Calculated properties

crystal, space group, functional, mean distance from F to its 6 nearest neighbours [Å]
Cs2RbKF4, P2/m, r2SCAN, 2.878